Computed values

compound & symmetry & theory & result \\
\hline
La$_{2}$WO$_{5}$ & P2/m, monoclinic & r2SCAN & E$_{form}$ -3.21 eV/atom \\
NiPd2O3 & R-3m & r2SCAN+U & volumetric mass density 7.53 g/cm^3; formation energy with respect to competing phases 258 meV per atom; density of states at the Fermi energy 0.41 per eV per atom \\
RbInGeCl6 & Pc & r2SCAN & magnetization M 0.00 μB per atom \\
Fe2Ni2Ir & Pmmm & r2SCAN & volume 12.0 A^3/atom \\